Calculated properties

2H-WS2 (P63/mmc) with V on 3.12% of the W sites (5.7×10²⁰ cm⁻³), bulk layered crystal, periodic array of neutral dopants, at the undoped r2SCAN+rVV10 lattice, no spin-orbit coupling by HSE06 on r2SCAN+rVV10 geometries (remark: not checked against measurements) => mean height above the valence-band top of the V d level resonant with the conduction band 2.25 eV, bottom of the V d level in the conduction band, measured from the valence band maximum 2.24 eV, V d-level top in the CB (relative to VBM) 2.27 eV, proportion of states occupied in the conduction-band V d level 0.0 %, percentage vanadium character of the resonant V d level in the conduction band 26 %
gaseous Ti(OMe)3(OSiMe3)⁻, doublet, anion of: trimethoxo(trimethylsiloxo)titanium by ωB97X-D3(BJ) => highest net spin population on one methoxy moiety from Hirshfeld partitioning 0.04, Hirshfeld spin on OTMS 0.02
RhSi [Pnma], Co substituting for Rh, rich limits set by the pure elements or spontaneous vacancies, ignoring other compounds by optB86b-vdW on r2SCAN geometries (remark: not checked against measurements) => solution energy of Co under Rh-rich conditions, relative to bulk Co 0.76 eV, solution energy of Co under Si-rich conditions, relative to bulk Co -0.81 eV
bare (111)-oriented copper surface, C atom (bonded to 3 H and In; one of 2 alike) of intact adsorbed (3-dimethylaminopropyl)dimethylindium, coverage 1.14 per nm² by r2SCAN+rVV10 (remark: partly dissociated, with a bond stretched by over 18%; at best metastable, as a reacted form is lower) => length of the shortest carbon–hydrogen bond 1.09 Å, distance from C to its farthest bonded H neighbor 1.10 Å, bonded C–In distance 2.24 Å, height above the topmost non-hydrogen atom of the adsorbate-free surface 3.0 Å
gas-phase protolysis Zr(N(CH$_{3}$)$_{2}$)4 + HCl → Zr(N(CH$_{3}$)$_{2}$)3Cl + HN(CH$_{3}$)$_{2}$ by r2SCAN-D4//ωB97X-D3(BJ) (remark: the same calculation in ωB97M-V missed its lab check on transition metals' reaction enthalpies) => reaction enthalpy ΔH$_{r}$ (298 K) -122.4 kJ/mol
a-InGaZnO (In:Ga:Zn = 1:4:1), O atom (bonded to 1 Ga and 2 Zn; 2.63 Å from the defect) at an O vacancy with one H 2.0 Å away (charge -1; as H on metal; the missing O was bonded to 1 In and 2 Ga; the metals nearest to the vacant site are Ga at 1.5 Å, In at 1.6 Å, Ga at 2.3 Å, Ga at 3.3 Å and Zn at 3.6 Å) by DFT (r2SCAN) (remark: such values missed their lab check; a learned potential made the glass; metals trap two of the electrons, and in HSE06 such forms are almost never as stable as charge +1) => ¹⁷O quadrupole coupling constant (C_Q) 5.86 MHz, EFG asymmetry parameter η 0.41
Mo((CH$_{3}$)$_{3}$CN)2(N(CH$_{3}$)$_{2}$)2* → Mo((CH$_{3}$)$_{3}$CN)2(N(CH$_{3}$)$_{2}$)* + N(CH$_{3}$)$_{2}$* on Mo(110) with 4.6 CO/nm² preadsorbed, 1.75 nm² cell by harmonic transition-state theory on RPBE//rev-vdW-DF2 (remark: may be too fast, as any rise to the separated fragments isn't counted) => log10 of the forward rate coefficient in s⁻¹ at 200 °C 6.9, log10 of the forward rate coefficient in s⁻¹ at 300 °C 7.9, log10 of the forward rate coefficient in s⁻¹ at 400 °C 8.7
a-InGaZnO (In:Ga:Zn = 5:1:3), O atom (bonded to 3 In and 1 Ga; to 2 In and 1 Ga without the defect; 3.52 Å from the defect) at interstitial H (charge -1; as a hydroxyl; nearest metals Zn at 2.6 Å, Zn at 2.6 Å, In at 2.6 Å, In at 2.6 Å and Ga at 2.7 Å) by HSE06 on r2SCAN geometries (remark: such values missed their lab check; a learned potential made the glass; metals trap two of the electrons, and in HSE06 such forms are almost never as stable as charge +1; includes a lasting rearrangement of the glass; the sign means little, as η is near 1) => ¹⁷O quadrupole coupling constant (C_Q) -2.99 MHz
amorphous form of Ga$_{2}$O$_{3}$, O atom (neighbours Ga at 1.82 Å (which has 4 O), Ga at 1.88 Å (5 O), Ga at 1.93 Å (4 O); 2.4 Å from the defect) at an O vacancy holding one H (charge -1; as H on metal; the missing O was bonded to 3 Ga; nearest metals Ga at 1.4 Å, Ga at 1.5 Å, Ga at 2.6 Å, Ga at 2.8 Å and Ga at 3.4 Å) by HSE06 ΔSCF on r2SCAN geometries (remark: not checked against measurements; a learned potential made the glass; the structure isn't a minimum in HSE06; metals trap two of the electrons; without the cell's charged background, about 0.2 eV higher per unit of positive charge) => O 1s core-level shift (CLS) from the mean O binding energy in the pristine film -0.09 eV
hydroxylated wurtzite ZnO(10-10), with 3.0 terminal OH, 3.0 bridging OH and 3.0 H2O per nm², surface O atom (bonded to H and Zn, and to Mg of the adsorbate; accepting an H bond from O; 0.1 Å below the adsorbate-free surface's top heavy atom) beside the adsorbed product of the step O-H* + MgCp2 → O-Mg(C5H5)* + CpH, coverage 0.75 per nm² by r2SCAN ΔSCF on r2SCAN+rVV10 geometries (remark: its lab check passed, but had no case like this; the product may have lower forms) => O 1s BE (vs. E$_{vac}$ of the adsorbate-free surface, one-point calibration to experiment) 536.40 eV, O 1s binding energy shift relative to the substrate peak 1.44 eV, O 1s CLS in the initial-state approximation, relative to the substrate peak 0.17 eV, final-state component of the O 1s CLS (referenced to the substrate line) 1.27 eV
HfC [Fm-3m], in shear on (001) along [110], other stresses relaxed by DFT (PBEsol) (remark: not checked against measurements) => critical engineering shear strain at the stress peak 28 %
clean AlN(10$\bar{1}$0) surface, reaction N2H4(g) → NH2* + NH2* (dissociative adsorption; NH2 goes to the Al atom and NH2 to the N atom) at two top atoms that face each other across a trough (bare Al and bare N), 1.23 nm² cell by rev-vdW-DF2//r2SCAN+rVV10 (remark: r2SCAN+rVV10 missed its lab check on barriers) => energy barrier relative to the adsorbed reactants 2.38 eV, energy of the transition state with respect to the infinitely separated reactants -0.24 eV, reverse barrier 1.96 eV
Ge(100)-(2×1), with one H on each dimer atom, etch step (*Ge)2(*GeH)Ge• + CHF3(g) → (*Ge)2(*GeH)GeF + CHF2(g) (the dangling bond taking F from CHF3), 1.28 nm² cell by r2SCAN+rVV10 => Ge-F distance at the transition state (a bond that the reaction forms) 2.03 Å, fluorine–carbon separation in the transition state for the bond that breaks 1.81 Å, lower-bound value of the transition structure's imaginary frequency 583 cm-1
gaseous AlCl(SH), name: chloro(sulfanyl)aluminium by binary-encounter-Bethe (BEB) theory on G0W0 levels//ωB97X-D3(BJ) (remark: not checked against measurements) => incident electron energy at maximum ionization cross section 59 eV
unsupported (111) nanosheet comprising 6 cationic layers of orthorhombic Pca21-HfO$_{2}$, polar axis c, with 1 × (OH⁻ added on the positive face and H⁺ added on the negative face), doped with 2 Y for Hf and 1 O vacancy per 45 Å² cell, dopants in the outermost cation layer at the polarization's positive face by r2SCAN on r2SCAN+rVV10 geometries (remark: the same calculation in r2SCAN+rVV10 missed its lab check; includes a lasting rearrangement of the host) => dopant segregation energy E$_{seg}$ referenced to the film's middle layers (negative when segregation is favoured) -1.261 eV per Y
Sb-doped GaAs (F-43m, 6.9×10²⁰ cm⁻³, 3.12% of As sites substituted), periodic array of neutral dopants, at the undoped r2SCAN lattice, no spin-orbit coupling by LAK on r2SCAN geometries (remark: not checked against measurements) => energy of the L valley above the CBM (undoped) 0.269 eV, doping-induced shift of the L valley relative to the conduction band edge -0.003 eV
gas-phase abstraction Rh(EtCp)(chd) + Br → Rh(cyclo[C(CHCH3)CHCHCHCH])(chd) + HBr, chd: 1,3-cyclohexadiene by transition-state theory with Eckart tunneling on r2SCAN-D4//ωB97X-D3(BJ) (remark: not checked against measurements; overstated, as the saddle lies below the reactants) => log10 k at 100 °C (high-pressure limit, k in cm³ molecule⁻¹ s⁻¹) -9.6, log10 k at 200 °C (high-pressure limit, k in cm³ molecule⁻¹ s⁻¹) -9.5, log10 k at 300 °C (high-pressure limit, k in cm³ molecule⁻¹ s⁻¹) -9.5, log10 k at 400 °C (high-pressure limit, k in cm³ molecule⁻¹ s⁻¹) -9.4
interstitial N near the interface of amorphous Al2O3 on amorphous InGaZn4O7, 1.7 Å into the amorphous InGaZn4O7 from interface 1, bonded to 1 Al + 2 O at charge +3, bonded to 1 O + 3 Zn at charge -1 by TASK (remark: one site in one model; a metastable level in HSE06; the glass itself may hold the carrier; not converged with the cell's size; its depth differs with its charge; the same calculation in HSE06 missed its lab check) => +2/+1 CTL referenced to the VBM of amorphous InGaZn$_{4}$O$_{7}$ 2.01 eV
a-InGaZnO (In:Ga:Zn = 2:1:3), O atom (neighbours Zn at 1.96 Å (which has 5 O), Zn at 2.06 Å (4 O), In at 2.17 Å (5 O), In at 2.31 Å (5 O)), defect-free, quenched sample 7, 1 eV broadening, energy scale calibrated to ZnO's measured peak by r2SCAN with a full core hole (remark: not checked against measurements; a learned potential made the glass) => O K-edge absorption cross section at the 1st of 2 peaks 1.04 Mb, cross section at the 2nd of 2 maxima in the O K-edge NEXAFS 0.48 Mb
Si-for-Sn substitution in suspended single-layer SnSe with puckered (phosphorene-like) structure by rev-vdW-DF2 (remark: an unsure charge correction; such values missed their lab check) => (2+/0) level relative to the valence band maximum 0.00 eV, (2+/0) level's depth below the conduction band minimum 1.02 eV, ε(+2/0) vs. vacuum -4.54 eV
hexagonal 4H-SiC(0001) with one OH per top-layer Si, ordered monolayer of the silanetriol C11H27NO3Si (O-H* + R-Si(OH)3 → O-Si(OH)2R* + H2O, R = 11-aminoundecyl), 3.49 molecules per nm², 2 per cell by rev-vdW-DF2 (remark: on the hexagonally stacked one of this polytype's two terraces; the silanes aren't cross-linked) => number of gauche defects in the tails 0 per cell, mean molecule–substrate bond count 1 per molecule, mean molecule–substrate silicon–oxygen bond distance 1.65 Å
gas-phase ion-pair formation e⁻ + Ir(NMe2) → Ir⁻ + NMe2⁺ (rearranged) + e⁻ by B2GP-PLYP-D3(BJ)//ωB97X-D3(BJ) (remark: not checked against measurements) => E$_{th}$ (thermochemical, 0 K) 7.17 eV
added boron atom in amorphous Ta$_{4}$N$_{5}$, in one cell, at the highest saddle of the easiest endless path, with nearby atoms N 1.44, N 1.55, Ta 2.41, Ta 2.47, Ta 2.71 Å away by DFT (r2SCAN) (remark: a learned potential made the glass) => Bader effective charge of B 1.34 e, approximate V̄_B per atom -0.3 Å3, largest displacement magnitude among host atoms (on N) 0.33 Å
aqueous cleavage of the Si-O bond of Si(OH)3-OAl(OH)3⁻ (a cluster model of a silicate of Al) by water (helped by H3PO4), 3 further explicit waters, etchant at 1 mol/L, associative path by B3LYP-D4/C-PCM (remark: this method missed its lab check; the metal has fewer neighbors than in many solids, so may react far more easily than its film; the metal may hold too few waters; forms with a further bridge, which can be much lower, were left out) => Gibbs free energy at 25 °C of the upper point relative to the lower point (points taken from the ωB97M-V barrier) 77.0 kJ/mol